Simulation summary

Compound  Symmetry  System  Theory  Remark  Result
NdRh₆Ge₄  P6̄m2  -  rMS-RPBEl  -  near-Fermi-level density of states (DOS, window half-width ≈ 0.4 eV) 0.413 states/eV per atom
InSb  Pmna  uniaxially strained by +1.5% along [001]  DFT (PBEsol)  -  near-Fermi-level density of states (DOS, window half-width ≈ 0.4 eV) 0.517 states/eV per atom; elastic strain energy 2.102 meV per atom; uniaxial normal stress (compression negative) 1.344 GPa
SrCa₂Cr₃Ni₃P₆  F222  at a pressure of 3 GPa  DFT (r2SCAN)  -  near-Fermi-level density of states (DOS, window half-width ≈ 0.4 eV) 0.574 states/eV per atom
TaTi₄S₆Se₄  P3m1  -  rev-vdW-DF2  -  near-Fermi-level density of states (DOS, window half-width ≈ 0.4 eV) 0.369 states/eV per atom
MgMnRu4Ga2  P4/mmm  P4/mmm order with 100% unlike pairs  DFT (PBEsol)  -  near-Fermi-level density of states (DOS, window half-width ≈ 0.4 eV) 0.865 states/eV per atom; spin polarisation of the electronic states near the Fermi level 11.39 %; largest atomic spin magnetic moment 2.480 μ_B
Fe₃Au₈  C2/m  spin-restricted  mBEEF  -  near-Fermi-level density of states (DOS, window half-width ≈ 0.4 eV) 0.972 states/eV per atom
Pd₃Ni₃GeSi₅  P4mm  uniaxially strained by -3.6% along [110]  HSE12s  -  near-Fermi-level density of states (DOS, window half-width ≈ 0.4 eV) 0.229 states/eV per atom; elastic strain energy 14.05 meV per atom; uniaxial normal stress (compression negative) -9.470 GPa
Pd₆MnNiS₈  P2/m  uniaxially strained by +1% along [100]  DFT (r2SCAN)  -  near-Fermi-level density of states (DOS, window half-width ≈ 0.4 eV) 0.255 states/eV per atom; spin polarisation of the electronic states near the Fermi level 2.58 %; largest atomic spin magnetic moment 3.980 μ_B; elastic strain energy 0.489 meV per atom; uniaxial normal stress (compression negative) 0.959 GPa
GeSiC₂  P3m1  -  DFT (PBEsol)  -  near-Fermi-level density of states (DOS, window half-width ≈ 0.4 eV) 0.169 states/eV per atom
NbPt₆Zn  P4/mmm  -  DFT (PBEsol)  -  near-Fermi-level density of states (DOS, window half-width ≈ 0.4 eV) 0.493 states/eV per atom
Ca₂Ag₈BiSb  P4̄m2  shear strain of +2.25% between the [100] and [001] directions  DFT (r2SCAN)  -  near-Fermi-level density of states (DOS, window half-width ≈ 0.4 eV) 0.335 states/eV per atom; elastic strain energy 0.957 meV per atom; shear component of the stress tensor 0.627 GPa
W₂MoReSe₈  Imm2  -  r2SCAN+D3(BJ)  -  near-Fermi-level density of states (DOS, window half-width ≈ 0.4 eV) 0.219 states/eV per atom
Ta6W5Nb  Immm  -1.5% biaxial strain in the (001) plane  r2SCAN+SOC  -  near-Fermi-level density of states (DOS, window half-width ≈ 0.4 eV) 0.841 states/eV per atom
Fe2Au5Si  Pbam  -  r2SCAN+rVV10  not the ground state  near-Fermi-level density of states (DOS, window half-width ≈ 0.4 eV) 0.486 states/eV per atom; spin polarisation of the electronic states near the Fermi level -43.96 %; largest atomic spin magnetic moment 3.218 μ_B
VTi₃S₄Te₄  P3m1  -  DFT (PBEsol)  -  near-Fermi-level density of states (DOS, window half-width ≈ 0.4 eV) 0.585 states/eV per atom; spin polarisation of the electronic states near the Fermi level 4.27 %; largest atomic spin magnetic moment 0.755 μ_B
Ti₃MoSi₄C₈  R3m  at a pressure of 3 GPa  DFT (PBEsol)  -  near-Fermi-level density of states (DOS, window half-width ≈ 0.4 eV) 0.231 states/eV per atom